{"formula": "Ag₃Pd₂Ni₃", "sg": "C2", "xc": "MACE-MPA-0 (machine-learned potential)", "shear modulus (Hill average) [GPa]": 45.33, "Young's modulus (Hill average) [GPa]": 121.0, "highest zone-centre vibration of the computed cell [cm⁻¹]": 208.9, "energy of mixing from Pd5Ag3 and Ni5Ag3 in the Fmmm structure [meV/atom]": 23.95, "Poisson's ratio (Hill average)": 0.334, "longitudinal speed of sound in a polycrystal [km/s]": 4.258}
{"formula": "Ru₂Si", "sg": "C2/m", "case": "Vac_Ru⁰ (12-fold site), simulation box of 36 atoms", "xc": "r2SCAN", "mean outward shift of the defect site's first shell of neighbours [Å]": 0.009, "largest shift of a host atom [Å]": 0.112}
{"formula": "SnTi₃", "sg": "Pm3̄m", "case": "Sc_Ti, 1 out of 24", "xc": "r²SCAN+rVV10", "density of states within about 0.4 eV of the Fermi level [states/eV per atom]": 1.315}
{"formula": "Co₄Mn", "sg": "I4/m", "xc": "HSE12", "density of states within about 0.2 eV of the Fermi level [states/eV per atom]": 0.290, "spin polarisation near the Fermi level [%]": -32.67, "largest spin moment on one atom [μB]": 3.959}
{"formula": "Mg₂SiO₄", "sg": "P3̄m1", "case": "Ga_Si, 1 out of 6", "xc": "rSCAN", "remark": "doubtful: it includes the strain energy of another functional's geometry", "substitution energy [eV]": 5.93}
{"formula": "Co₃NbC₄", "sg": "Pm3̄m", "xc": "PBEsol", "transverse speed of sound in a polycrystal [km/s]": 4.339, "elastic Debye temperature [K]": 699.6}
{"formula": "Al5P2Sb3", "sg": "Imm2", "case": "(100) surface, 8.3 Å film", "xc": "HSE06", "electron affinity [eV]": 3.98}
{"formula": "Sn₂Pd₄La", "sg": "I4/mcm", "xc": "HSE06", "density of states within about 0.4 eV of the Fermi level [states/eV per atom]": 0.399}
{"formula": "IrFe₂ (100) surface", "sg": "C2/m", "case": "8.3 Å thick film", "xc": "HSE06", "computed band gap [eV]": 0.00}
{"formula": "H₂MnAsO₅", "sg": "C2/c", "case": "Vac_As⁰, simulation box of 36 atoms", "xc": "SCAN+rVV10", "remark": "not the ground state; doubtful", "net spin moment of the cell [μB]": 11, "largest spin moment on one atom [μB]": 3.400}
{"formula": "RhVSb", "sg": "F4̄3m", "case": "Va_V⁰, 24-atom supercell, referenced to the pure elements", "xc": "PBEsol", "formation energy [eV]": -0.23}
{"formula": "ZnCdMgSe₃ (101̄0) surface", "sg": "P6₃mc", "case": "10.8 Å thick film", "xc": "LDA", "remark": "doubtful: it includes the strain energy of another functional's geometry", "surface energy [J/m²]": 0.46}
{"formula": "Ag₂K₃F₇", "sg": "Ccce", "case": "Zn_Ag, 1 out of 4", "xc": "HSE06", "density of states within about 0.4 eV of the Fermi level [states/eV per atom]": 0.162}
{"formula": "Ti₂HfC₂N (112̄0) surface", "sg": "P3m1", "case": "7.8 Å thick film", "xc": "PBEsol", "work function [eV]": 3.63}
{"formula": "Rb2PoCl6", "sg": "I4/m", "xc": "PBEsol", "remark": "doubtful", "hole mass (harmonic mean over directions) [m_e]": 2.222}
{"formula": "Al₃Zr₅N", "sg": "P6₃/mcm", "case": "P_N, 1 out of 4", "xc": "PBEsol", "substitution energy [eV]": 1.38}